DFT results

According to harmonic transition-state theory on optB88-vdW//rev-vdW-DF2, the decomposition of chemisorbed or physisorbed CH3NC to surface-bound CH2NC and H on Al/Co-terminated CoAl(110) (remark: the same calculation in rev-vdW-DF2 missed its lab check on barriers) has a lg(k_fwd/s⁻¹) at 200 °C of 1.0, a lg(k_fwd/s⁻¹) at 300 °C of 2.9, a lg(k_fwd/s⁻¹) at 400 °C of 4.2 and a log10 of the backward rate constant in site⁻¹ s⁻¹ at 300 °C and unit coverages of 3.1.
At the rev-vdW-DF2 level, C6H6 on O-precovered Mo(110) (11.4 O/nm²) (simulation cell of 1.75 nm² in the surface plane) (remark: the layer has a lower arrangement that the search missed) shows a net atoms-in-molecules (AIM) charge of the adsorbate of -0.41 e, a ΔΦ (after minus before adsorption) of -0.63 eV and a highest-frequency harmonic mode of the adsorbate of 3097 cm⁻¹.
According to LAK on r2SCAN geometries, an In atom (bonded to 6 O; to 5 O without the defect; 3.06 Å from the defect) at interstitial H (charge -1; as a hydroxyl; nearest metals In at 2.4 Å, Zn at 2.6 Å, In at 2.8 Å, In at 2.8 Å and In at 3.1 Å) in amorphous mixed oxide of indium, gallium and zinc in the atomic proportions 4:1:1 (remark: such values missed their lab check, which had only other elements; a learned potential made the glass; metals trap two of the electrons, and in HSE06 such forms are almost never as stable as charge +1; includes a lasting rearrangement of the glass) has a QCC C_Q for In-115 of 194 MHz.
According to r²SCAN, hydrogen interstitial defect in amorphous In-Ga-Zn oxide of metal composition In:Ga:Zn = 5:1:6 (model 2 (162 atoms/cell)) (remark: a learned potential made the glass; the activation energy is too high, to judge by measurements) has a long-range diffusion barrier relative to the most stable site, q = +1 of 1.04 eV.
According to r²SCAN, wurtzite AlN with Lu on 8.33% of the cation sites ((0001) film at -3% biaxial strain, one quasi-random Al44Lu4N48 cell, single domain) (remark: the same calculation in r2SCAN+rVV10 missed its lab check) has an effective d33 of a film clamped by its substrate, along the film normal of 2.54 pm/V.
According to r2SCAN+rVV10, the reaction Hf(NEtMe)4 → C12H31HfN4* + H* (by C-H scission, with the H going to the surface's N; Hf(NEtMe)4 = tetrakis(ethylmethylamido)hafnium) on clean (100) surface of TiN (lateral cell area: 1.16 nm²) (remark: this method missed its lab check on barriers; crowded by its periodic images) has an activation barrier relative to the adsorbed state of 1.23 eV and a transition-state level, with the zero of energy at the separated reactants of -1.65 eV.
According to LAK on r2SCAN geometries, an In atom (neighbours O at 2.09, 2.10, 2.11, 2.18 and 2.24 Å; nearest metal Ga at 3.19 Å; 4.28 Å from the defect) at an O vacancy (charge +1; the missing O was bonded to 1 In and 3 Ga; nearest metals Ga at 1.9 Å, Ga at 2.2 Å, Ga at 2.3 Å, In at 2.5 Å and Ga at 3.4 Å) in amorphous In-Ga oxide (In:Ga = 1:5) (remark: a learned potential made the glass; this form is never the stable one in HSE06) has a s-like net spin within the atom's PAW radius of 0.003 electrons, a p-projected spin density integrated over the atomic PAW sphere of 0.002 electrons and a d contribution to the atomic spin moment inside the PAW sphere of 0.000 electrons.
At the LAK on r2SCAN geometries level, an O atom (bonded to 1 In, 1 Ga and 1 Zn; 4.00 Å from the defect) at an O vacancy (charge 0; the missing O was bonded to 2 In, 1 Ga and 1 Zn; nearest metals In at 1.8 Å, Zn at 1.9 Å, Ga at 2.2 Å, In at 2.7 Å and Zn at 3.2 Å) in InGaZnO4 in the amorphous state (remark: such values missed their lab check; a learned potential made the glass) shows a ¹⁷O C_Q of 3.98 MHz.
According to r2SCAN on r2SCAN+rVV10 geometries, a C atom (in CH3AlCl; bonded to 3 H and Al) of reacted AlMe2Cl (split into CH3AlCl (on Ge) and CH3 (on Ge)) on bare Ge(100), with buckled dimers (p(2×2)) (coverage 0.78 per nm²) (remark: other products may be lower) has a C Bader charge (ground state) of -0.69 e, a QTAIM charge of C in the presence of the core hole, including the hole's charge of -1.37 e and a Bader electrons gained by the adsorbate upon core-hole creation (overestimates the charge transfer) of 0.23.
At the r2SCAN-D4//PBE0-D3(BJ) level, the gas-phase reaction AlH(CH3)Cl → AlCl + CH4 (remark: the same calculation in ωB97M-V missed its lab check on main-group barriers; the program warned about an electronic state) shows a one-step enthalpy of activation, 298 K of 313.6 kJ/mol.
At the RPBE//rev-vdW-DF2 level, the reaction Ru(cyclo[CCHCHCHCHCH])(chd)* → Ru(chd)* + cyclo[CCHCHCHCHCH]* on Al-terminated RuAl(100) (chd: 1,3-cyclohexadiene) (remark: this method puts whole depositions too far uphill) shows a reaction energy with each species adsorbed separately of -0.40 eV.
According to ωB97M-V without VV10//ωB97X-D3(BJ), gaseous Al(AsH3) (name: (arsine)aluminium) has a net dipole moment of 1.76 D.
According to r2SCAN+rVV10, wurtzite-structure AlN containing 8.33 at.% calcium and 8.33 at.% titanium relative to total cations ((0001) growth plane, -3% biaxial strain, disorder represented by a single quasi-random Al40Ca4Ti4N48 supercell) (remark: not checked against measurements) has an ε11^S (static, ⊥ c) of 8.65 and a static dielectric constant along c at fixed strain of 10.78.
At the B2GP-PLYP-D3(BJ)//ωB97X-D3(BJ) level, the unimolecular decomposition of AlO2(g) to AlO(g) and O(g) (remark: not checked against measurements) shows a dissociation energy at 0 K of 3.91 eV.
According to PBEsol + Boltzmann transport with a constant mean free path, orthorhombic V3B4 (space group Immm, orthorhombic) (r²SCAN geometry, a < b < c setting) (remark: the same calculation in r2SCAN missed its lab check) has an apparent charge-carrier density from the modulus of the mean Hall constant at 295 K of 4.39 ×10²² cm⁻³ and a Hall mobility per nm of mean free path at 295 K of 1.56 cm² V⁻¹ s⁻¹.
According to HSE06 on r2SCAN+rVV10 geometries, monoclinic P21/c Hf0.5Zr0.5O2 co-doped with Al (3.12%) and Ta (3.12%) on the cation sublattice (no applied stress, one SQS realization with cell contents Hf15Zr15AlTaO64) (remark: not checked against measurements) has a computed Eg (counting any defect levels) of 5.18 eV.
At the scalar-relativistic r2SCAN level, an isolated pair of neutral B and Ge atoms (lowest electronic state found, classical scattering by the repulsive part of the potential, B striking Ge at rest, by laboratory energy) (remark: not checked against measurements) shows a nuclear stopping cross section at 115 eV of 53.4 eV Å², a nuclear stopping cross section at 345 eV of 85.8 eV Å², a nuclear stopping cross section at 1149 eV of 130 eV Å² and a nuclear stopping cross section at 3447 eV of 155 eV Å².
At the HSE06 (relaxed in HSE06) level, N_O in amorphous Ga-Zn oxide (Ga:Zn = 2:1) (at an O site with original Ga–O bond lengths of 1.85, 1.90 and 1.90 Å, EF at the CBM, referenced to ½N2 and ½O2) (remark: a learned potential made the glass; not checked against measurements, and a related check on crystals missed; one site in one model) shows an energy required to form the defect in charge state +1 of 5.73 eV, an energy required to form the defect in charge state 0 of 4.43 eV and an energy required to form the defect in charge state -1 of 2.63 eV.
According to ωB97M-V//ωB97X-D3(BJ), the gas-phase dissociative electron attachment e⁻ + TeMeCl → TeMe⁻ + Cl (remark: not checked against measurements) has a minimum energy thermochemically required for the reaction at 0 K of 0.99 eV.
At the GGA-PBEsol level, randomly placed Ni vacancies in Ni2Si (space group Pnma) (3.1 per 100 lattice sites, or 5% of the Ni sites) shows a N(EF) of 0.46 states/(eV atom).
According to transition-state theory on rev-vdW-DF2//r2SCAN+rVV10, the reaction C5H4N* + H2 → pyridine + H* at a full inhibitor layer of pyridine (bound by pyridine → C5H4N* + ½ H2; 4.7 per nm²) on Cu(111) (clean surface) (at a gas pressure of 10 Pa, in a 1.48 nm² simulation cell) (remark: r2SCAN+rVV10 missed its lab check on layers' densities and losses) has a log10 of the reverse rate constant in s⁻¹ at 250 °C of 0.9 and a decadic logarithm of the reaction probability per incident molecule at 250 °C of -9.9.
At the DFT-LDA level, O-deficient orthorhombic Pca2_1 HfO2 with uncompensated vacancies on 3.12% of the O sites (Hf32O62 cell, single-domain (001) film at 0% equibiaxial strain, index 1 for the long axis and 3 for the direction of polarization with respect to fluorite) (remark: not checked against measurements) shows a piezoelectric stress constant e33 of -1.76 C/m2, a piezoelectric stress constant e31 of -1.15 C/m2, a piezoelectric stress constant e32 of -1.35 C/m2, a piezoelectric stress constant e15 of -0.12 C/m2 and a piezoelectric stress constant e24 of 0.73 C/m2.
According to r2SCAN with a full core hole, an O atom (neighbours Ga at 1.89 Å (which has 5 O), Ga at 2.05 Å (5 O), Ga at 2.07 Å (4 O), Ga at 2.16 Å (5 O); 3.45 Å from the defect) at an O vacancy (charge +2; the missing O was bonded to 3 Ga; nearest metals Ga at 2.4 Å, Ga at 2.5 Å, Ga at 2.6 Å, Ga at 3.5 Å and Ga at 3.5 Å) in Ga2O3 in the amorphous state (convolved with a 1 eV broadening function, energies calibrated on the observed peak of ZnO) (remark: not checked against measurements; a learned potential made the glass; includes a lasting rearrangement of the glass) has an oxygen K-edge photoabsorption cross section at peak 1 of 3 of 1.24 Mb, an oxygen K-edge photoabsorption cross section at peak 2 of 3 of 0.66 Mb and a σ_peak (O K-edge XAS, peak 3 of 3) of 1.02 Mb.
According to r2SCAN ΔSCF on r2SCAN+rVV10 geometries, a Si atom (in ClH2OSi; bonded to H, O and Cl, and to O of the surface) of the adsorbed product of the step O-SiHCl2* + H2O → O-SiHCl(OH)* + HCl (earlier: SiHCl3 binds at O-H and loses Cl as HCl) on am-SiO2 with a surface OH concentration of 4.1 per nm² (adsorbed at a surface density of 0.69 × 10¹⁴ per cm²) (remark: not checked against measurements; one small patch, and a learned potential made the glass; the surface is metastable, as it has a lower form; the product may have lower forms) has a ΔEb(Si 2p3/2) relative to the Si site with bonds to H and 3 Cl in an isolated SiHCl3 molecule of -1.00 eV, an initial-state part of the Si 2p3/2 shift (relative to Si bonded to H and 3 Cl in gaseous SiHCl3) of -0.77 eV and a final-state (screening) part of the Si 2p3/2 shift (relative to Si bonded to H and 3 Cl in gaseous SiHCl3) of -0.23 eV.
At the rev-vdW-DF2 level, the reaction Ni(CH3C(CH2)CH3)Cl* → NiCl* + CH3C(CH2)CH3* on Al/Ni-terminated NiAl(110) (remark: this method missed its lab check; only an estimate, as no saddle converged) shows an intrinsic activation energy of the surface step, from the adsorbed reactant of 1.36 eV.
According to PBE0-D3(BJ)//ωB97X-D3(BJ), the gas-phase oxidative addition Ru(chd)(CO)2 + HI → RuH(chd)I(CO)2 (chd: 1,3-cyclohexadiene) (remark: the same calculation in ωB97M-V missed its lab check on transition metals' reaction enthalpies; a species has a lower, rearranged form; the path may end in a higher isomer of the product) has an enthalpy of reaction at 298 K of -142.4 kJ/mol.
At the HSE06 on r2SCAN geometries level, an O atom (bonded to 1 In, 2 Ga and 1 Zn; 3.55 Å from the defect) at interstitial H (charge -1; as a hydroxyl; nearest metals In at 2.5 Å, Zn at 2.6 Å, Ga at 2.6 Å, In at 2.6 Å and In at 3.0 Å) in amorphous mixed oxide of indium, gallium and zinc in the atomic proportions 2:1:1 (remark: such values missed their lab check; a learned potential made the glass; it may ionize in a larger cell; metals trap two of the electrons, and in HSE06 such forms are almost never as stable as charge +1; includes a lasting rearrangement of the glass) shows a ¹⁷O C_Q of 3.42 MHz.
At the r2SCAN+rVV10 level, wurtzite Al0.75Sc0.25N with In on 2.08% of the cation sites (stress-free, one quasi-random Al35Sc12InN48 cell) shows a mean Born effective charge of Al, ⊥ c of 2.61 e, a Z*33(Al), mean, with axis 3 along c of 2.73 e, a mean Born effective charge of Sc, ⊥ c of 2.98 e, a Z*33(Sc), mean, with axis 3 along c of 3.24 e, a mean Born effective charge of In, ⊥ c of 2.68 e and a Z*33(In), mean, with axis 3 along c of 2.76 e.
At the r²SCAN level, the migration of a lattice Au atom into a neighboring V_Au site in cubic AuAl2 (space group Fm-3m, cubic) (jump vector (0, 0.5, 0.5) in fractional coordinates, jump length 4.25 Å) (remark: not checked against measurements) shows a forward hop barrier of 2.98 eV.
According to RPBE + transition-state theory with a kT/h prefactor, Al2O3/Al0.25Ga0.75N(0001) interface with a nearby oxygen vacancy (0.8 Å into the amorphous Al2O3 from interface 1, the Ga face, (0001), of Al0.25Ga0.75N against Al2O3, total charge 0, reaction: the O vacancy + H2 → 2 H on its cations) (remark: one path at one site in one model; an end point may not be fully relaxed; more than one step, with one saddle converged; not checked against measurements) has a log10(k_forward [s⁻¹]), ZPE included, at 125 °C of 6.2 and a log10(k_forward [s⁻¹]), ZPE included, at 400 °C of 9.2.
According to TASK, substitutional N on an O site with added H near the amorphous Al2O3/amorphous InGaZn4O7 interface (6.4 Å deep in a-InGaZn4O7, measured from interface 1) (remark: one site in one model; one charge is only metastable; the glass itself may hold the carrier; includes a wider rearrangement of the stack; the same calculation in HSE06 missed its lab check) has a (+1/0) charge transition level above the VBM of amorphous InGaZn4O7 of -0.23 eV.
According to rev-vdW-DF2//r2SCAN+rVV10, the reaction O-Zr(C5H5)(NMe2)2* + O3 → O-Zr(NMe2)2(C5H5O3)* (oxidant's insertion; following O-H* + ZrCp(NMe2)3 → O-Zr(C5H5)(NMe2)2* + HNMe2; the grafted Zr is bonded to two O of the surface) on monoclinic ZrO2(-111) ALD starting surface with 4.5 bridging hydroxyls (OH) per nm² (1.33 nm² slab cell) (remark: not checked against measurements; a higher saddle may lie on the way; an electron probably moves on adsorption; one determinant describes ozone poorly; the surface has already gained unpaired spins) has an Ea from the adsorbed state of 1.10 eV.